a shorted capacitor of tetragonal (P42/nmc) ZrO2 (100) between O-ended RuO2(100) electrodes (8 cation planes thick, clamped to the polar phase's lattice, pseudocubic indices, fourfold axis in the plane along the polar phase's long axis, rutile RuO2 strained to fit the film, single domain) was studied in PBEsol with a finer k-mesh on r2SCAN+rVV10 geometries (remark: not checked against measurements; an electrode reconstructed; an interface reacted; an electrode reconstructed in the reference capacitor; the film didn't stay polar in the reference capacitor), where its energy relative to the same capacitor with a film that started polar equals -9 meV per formula unit.
Within DD-PBE0 on r2SCAN geometries, interstitially incorporated Ni in amorphous Si2N2O (charge +1, Fermi level at the gap centre, ⟨lowest-energy site⟩ averaged over the simulation cells) (remark: not checked against measurements; a learned potential made the glass; the guest binds to a flaw of the glass in some cells) is found to have a solution energy relative to an isolated Ni atom of -2.14 eV.
Within r²SCAN, V_O with 2 N substituting for 2 adjacent O, near the amorphous Al2O3/amorphous SiO2 interface (0.6 Å into the a-Al2O3 from interface 1) (remark: one site in one model; a metastable level in HSE06; the glass itself may hold the carrier; involves a charge at which two N have bonded as N2 or its anion; the defect moves or rebonds away from this site; a nearby site is lower; a lower state of another sort isn't counted; includes a wider rearrangement of the stack; an unsure charge correction; the same calculation in HSE06 missed its lab check) is found to have a Fermi level above the amorphous Al2O3 VBM at which charge states +3 and +2 have equal formation energy of 0.81 eV.
A Ga atom (neighbours O at 1.84, 1.86 and 1.86 Å; nearest metal Ga at 2.66 Å; 1.75 Å from the defect) with the most spin in its sphere at an O vacancy with one H 3.0 Å away (charge 0; as a hydroxyl; the missing O was bonded to 1 In and 2 Ga; the metals nearest to the vacant site are Ga at 1.4 Å, In at 1.7 Å, Ga at 1.7 Å, Ga at 3.3 Å and Ga at 3.4 Å) in amorphous In-Ga-Zn-O (In:Ga:Zn = 1:4:1) was studied in r²SCAN (remark: a learned potential made the glass; it may ionize in a larger cell), where its integrated s spin density within the atom's PAW sphere equals 0.088 electrons, its spin-up minus spin-down p occupancy of the atom's PAW sphere equals 0.070 electrons and its d component of the site-projected spin magnetisation (PAW sphere) equals 0.006 electrons.
Within rev-vdW-DF2 on r2SCAN+rVV10 geometries, the reaction Si-O + HBr → Si-Br + H-O of one molecule with one Si-O bond in OSG (SiCOH) with one methyl group per three Si atoms (modeled as Si30C10O55H30) (for one representative 1.62 Å Si–O bond, attacked Si coordinated by 4 O, leaving O by 2 Si, Si–O–Si angle 137°) (remark: the same calculation in r2SCAN+rVV10 missed its lab check on reaction energies; the glass is a bond-switching model; the attacked bond doesn't fully break) is found to have an energy change on reaction, starting from the free gas and the gas-free glass (negative when favoured) of 1.27 eV.
An O atom (bonded to 3 Ga and 1 Zn; 2.63 Å from the defect) at interstitial H (charge +1; as a hydroxyl; nearest metals Ga at 2.3 Å, Zn at 2.3 Å, Ga at 2.6 Å, Ga at 2.7 Å and Ga at 2.8 Å) in amorphous Ga-Zn oxide (Ga:Zn = 5:1) was studied in LAK on r2SCAN geometries (remark: such values missed their lab check; a learned potential made the glass; includes a lasting rearrangement of the glass; the sign means little, as η is near 1), where its ¹⁷O quadrupolar coupling constant C_Q equals -3.10 MHz.
The ligand transfer F* + TiCl4 → Cl* + TiFCl3, which hands Cl to a top Al atom (originally bonded to 5 F; already with 1 Cl in place of as many F) on α-AlF3(01-12) at its fivefold site (1.92 nm² cell) was studied in HSE06-D3(BJ)//r2SCAN+rVV10 (remark: r2SCAN+rVV10 missed its lab check on barriers; no saddle was found; other bonds change too; the barrier may be largely the molecule's release from another site; the ligand ends on another atom), where its activation energy from the adsorbed state equals 1.63 eV.
The complex formed by a Si substitutional on Ga and a Zn substitutional on Ga in monoclinic Ga2O3 (charge 0, at a 4-fold site of Ga, C1 symmetry, local vibrational mode: the 3rd highest of 4, mainly a stretch of O-Si) was studied in r²SCAN (remark: its lab check passed, but had no case like this; may lie within the host's longitudinal optical band), where its harmonic frequency ω equals 855 cm^-1, its harmonic wavenumber for ²⁸Si → ³⁰Si isotopic substitution at the Si atom of the defect equals 847 cm^-1 and its harmonic vibrational frequency with ¹⁸O substituted for ¹⁶O at an O site 1.66 Å from the defect Si atom equals 835 cm^-1.
Within rev-vdW-DF2, adsorbed nitrogen atoms on the Al/Cu-terminated η2-CuAl(001) surface, indexed with b < c < a (surface cell area 1.23 nm²) (remark: not checked against measurements; the surface itself rearranges; may be far too high, as forms that rebuild the surface were set aside) is found to have an adsorbate formation energy averaged over the layer, 8.1 nm⁻², with the chemical potential set by N2(g) of -0.82 eV.
HfO2 in Pca2_1, No. 29 (polar orthorhombic, shortest axis b and longest a, tensile loading along [010] with the other five stress components relaxed) was studied in r²SCAN, where its volume change at 15% tensile strain equals 6.5 %, its volume change at 16.2% tensile strain equals 7.3 % and its volume change at 17.5% tensile strain equals 8.3 %.
aqueous [V(H2PO4)(H2O)5]²⁺ (octahedral, triplet, ligand bound by 1 phosphoryl O, protonated at phosphoryl O ×2; ligand, in any protonation state: phosphate) was studied in B3LYP-D4/C-PCM with no outer waters, where its largest harmonic wavenumber equals 3803 cm^-1.
A Zn atom (bonded to 4 O; 2.72 Å from the defect) at interstitial H (charge -1; as H on metal; nearest metals Zn at 1.6 Å, In at 2.6 Å, Zn at 2.7 Å, Ga at 3.1 Å and Zn at 3.1 Å) in amorphous In-Ga-Zn-O (In:Ga:Zn = 5:1:6) was studied in LAK on r2SCAN geometries (remark: such values missed their lab check; a learned potential made the glass; usually not the lowest form at this charge; includes a lasting rearrangement of the glass), where its ⁶⁷Zn quadrupolar coupling constant C_Q equals 23.1 MHz.